Computed values

When a neutral Sn vacancy in CdSnAs2 in P-4m2 (32-atom cell, from the pure elements) is calculated with HSE06 hybrid DFT (remark: doubtful: it includes the strain energy of another functional's geometry), the defect formation enthalpy ΔH$_f$ is 4.35 eV.
When Au$_2$MgO$_4$ in C2/c is calculated with r2SCAN meta-GGA, the a is 8.057 Å, the unit-cell parameter b is 10.21 Å and the c-axis lattice parameter is 5.697 Å.
When the (001) surface of Mo3Pd2N in P4132 (5.1 Å film) is calculated with r2SCAN+SOC, the WF is 4.38 eV.
When InMoO$_4$(010) surface in Cmmm (6.8 Å film) is calculated with HSE06 hybrid DFT (remark: doubtful: it includes the strain energy of another functional's geometry), the surface energy is 0.66 J/m2.